DFT results

Compound	Space group	Case	Theory	Remark	Result
BeW<sub>2</sub>	I4/mcm	partner: MgO(001), face: (0 0 1)	a learned potential, on a structure that it relaxed and DFT didn't	-	work of adhesion at the interface with MgO(001) by machine-learned force field (MLFF-optimised geometry, not DFT-optimised) 1.63 J/m^2
Zn3Mn2O5	Cmc21	-	r²SCAN	-	total magnetic moment per atom 0.00 μB/atom
silver–cobalt interface	-	-	r²SCAN	-	interface energy 1.13 J/m^2; W<sub>sep</sub> 2.19 J/m^2
YF<sub>3</sub>(010)/Ca<sub>4</sub>P<sub>2</sub>O(001) interface	-	-	r2SCAN+rVV10 with HSE06 band edges	-	band offset VBM(YF<sub>3</sub>) − VBM(Ca<sub>4</sub>P<sub>2</sub>O) -6.50 eV; band offset CBM(YF<sub>3</sub>) − CBM(Ca<sub>4</sub>P<sub>2</sub>O) 1.78 eV
cubic ZnS(111)A with a fcc Co(111) overlayer, coincidence cell 2	-	-	r2SCAN+rVV10	-	minimum interfacial distance 2.11 angstrom; dipole potential step across the interface -0.532 eV
monoclinic Al<sub>2</sub>O<sub>3</sub>(100)/AlInN<sub>2</sub>(100) [wurtzite (11-20)] interface	-	-	r2SCAN+rVV10 with HSE06 band edges	-	band offset VBM(Al<sub>2</sub>O<sub>3</sub>) − VBM(AlInN<sub>2</sub>) -2.17 eV; band offset CBM(Al<sub>2</sub>O<sub>3</sub>) − CBM(AlInN<sub>2</sub>) 1.95 eV
rhombohedral Al<sub>2</sub>O<sub>3</sub>(01-12) with a TbZn(110) overlayer	-	-	r2SCAN+rVV10	-	minimum interfacial distance 2.23 angstrom; dipole potential step across the interface 0.433 eV
CaI<sub>2</sub>(0001) with a Zn(0001) overlayer	-	-	r2SCAN+rVV10	this method failed a lab check: work of separation	interfacial work of separation 0.261 J/m^2
Al(111)/Li<sub>3</sub>P(10-10), coincidence cell 3	-	-	r2SCAN+rVV10 with HSE06 band edges	this method failed a lab check: a barrier's change between two metals on one substrate	n-SBH -0.154 eV; p-SBH 1.44 eV
Nb(110)/TiO2-terminated cubic perovskite-type BaTiO<sub>3</sub>(001) interface	-	-	r2SCAN+rVV10	this method failed a lab check: a work of adhesion's change between two substrates	interfacial work of separation 3.13 J/m^2; W<sub>adh</sub> (upper limit 2 × metal surface energy) 3.13 J/m^2; Young's contact angle 74.8 degrees
NiBr<sub>2</sub>(0001) with a Li<sub>2</sub>O(111) overlayer	-	-	r2SCAN+rVV10	-	interfacial work of separation 0.289 J/m^2; minimum interfacial distance 2.79 angstrom; dipole potential step across the interface -1.02 eV
monolayer MoS2 on Nb(100)	-	-	r2SCAN+rVV10 with HSE06 band edges	the sheet didn't stay whole; this method failed a lab check: a barrier's change between two contacts, against spectra	n-SBH 0.826 eV; p-SBH 1.25 eV
Pd<sub>3</sub>Sn(110) with a Sc<sub>5</sub>Ge<sub>3</sub>(10-10) overlayer	-	-	r2SCAN+rVV10	-	interfacial work of separation 3.70 J/m^2; minimum interfacial distance 2.42 angstrom; contact potential difference (CPD) -1.15 eV
Cmcm CaSO4(100) on P42/mnm SnO2(110)	-	-	r2SCAN+rVV10 with HSE06 band edges	-	band offset VBM(CaSO<sub>4</sub>) − VBM(SnO<sub>2</sub>) -0.358 eV; band offset CBM(CaSO<sub>4</sub>) − CBM(SnO<sub>2</sub>) 5.01 eV
Mg<sub>3</sub>S<sub>4</sub>	P-3m1	-	r²SCAN	-	total magnetic moment per atom 0.00 μB/atom
MgSiAs<sub>2</sub>(101)/AlSb(100) interface	-	-	r2SCAN+rVV10 with HSE06 band edges	-	band offset VBM(MgSiAs<sub>2</sub>) − VBM(AlSb) -0.615 eV; band offset CBM(MgSiAs<sub>2</sub>) − CBM(AlSb) -0.412 eV
Ba<sub>2</sub>PbO<sub>4</sub>(001) with a MgO(100) overlayer	-	-	r2SCAN+rVV10	-	interfacial work of separation 0.708 J/m^2; minimum interfacial distance 2.17 angstrom; dipole potential step across the interface 1.51 eV
Im-3m Ta(100) on R-3c InF3(11-20)	-	-	r2SCAN+rVV10	-	minimum interfacial distance 2.04 angstrom; dipole potential step across the interface -2.46 eV
Im-3m Mo(110) on C2/c ZnSiO3(110)	-	-	r2SCAN+rVV10	this method failed a lab check: work of separation	interfacial work of separation 1.95 J/m^2
PZT 25/75	I4mm	-	r²SCAN	-	density 7.77 g/cc; decomposition energy ΔE<sub>d</sub> (compound minus competing phases) 17 meV/atom; cohesive energy E<sub>c</sub> 5.83 eV per atom
Ba<sub>3</sub>W<sub>2</sub>O<sub>9</sub>(11-20) with a MgF<sub>2</sub>(100) overlayer	-	-	r2SCAN+rVV10	-	interfacial work of separation 0.492 J/m^2; minimum interfacial distance 2.03 angstrom; dipole potential step across the interface 2.23 eV
AlTh	Cmcm	-	r²SCAN	-	atomic volume 27.0 Å3/atom
Al<sub>5</sub>Zn<sub>4</sub>Mg<sub>6</sub>Na<sub>5</sub>S<sub>20</sub>	Cm	-	r²SCAN	-	misfit strain for the best simple lattice match to InP(001) 9.9 %
BiCuS<sub>2</sub>(001) with a hexagonal ZnS(10-10) [4H polytype] overlayer	-	-	r2SCAN+rVV10	-	interfacial work of separation 0.602 J/m^2; minimum interfacial distance 2.29 angstrom; dipole potential step across the interface 0.219 eV
Ti<sub>3</sub>CaN<sub>4</sub>	R-3m	-	r²SCAN	-	calculated band-gap energy 0.00 eV
HfC(100)/hexagonal BN(0001)	-	-	r2SCAN+rVV10 with HSE06 band edges	this method failed a lab check: a barrier's change between two metals on one substrate	n-SBH 2.63 eV; p-SBH 2.88 eV
PdSi–InGaAs<sub>2</sub>(001) interface	-	-	r²SCAN	-	interfacial energy γ 0.769 J/m^2
cubic CuI(110) with an InP(110) overlayer	-	-	r2SCAN+rVV10	-	interfacial work of separation 1.07 J/m^2; minimum interfacial distance 2.20 angstrom; dipole potential step across the interface 0.0390 eV
MgIn<sub>2</sub>S<sub>4</sub>(100) with a RbI(100) overlayer	-	-	r2SCAN+rVV10	-	interfacial work of separation 0.289 J/m^2; minimum interfacial distance 3.07 angstrom; dipole potential step across the interface -0.803 eV
Fm-3m LiF(100) on P63mc BeO(10-10)	-	-	r2SCAN+rVV10 with HSE06 band edges	-	band offset VBM(LiF) − VBM(BeO) -1.89 eV; band offset CBM(LiF) − CBM(BeO) 0.365 eV
CuInTe<sub>2</sub>(001) with a NaBr(100) overlayer	-	-	r2SCAN+rVV10	-	interfacial work of separation 0.116 J/m^2; minimum interfacial distance 3.35 angstrom; dipole potential step across the interface -0.0761 eV
CaS(100)/MoSe<sub>2</sub>(0001) interface	-	-	r2SCAN+rVV10 with HSE06 band edges	-	band offset VBM(CaS) − VBM(MoSe<sub>2</sub>) -0.105 eV; band offset CBM(CaS) − CBM(MoSe<sub>2</sub>) 1.89 eV